rhombohedral BiAlO3 (R3c): theory against experiment

Static dielectric constant. Calculations give 41.4 with HSE06 hybrid DFT, 54.73 with PBE+D3(BJ), 53.95 with DFT (PBEsol), 44.2 with r2SCANh, 50.4 with DFT (PBE), 47.6 with r2SCAN meta-GGA, 50.1 with r2SCAN+D3(BJ)-ATM, 36.8 with r2SCAN0 and 51.15 with r2SCAN+D3(BJ). In the lab it is 94.2 (rhombohedral, ceramic, 298 K).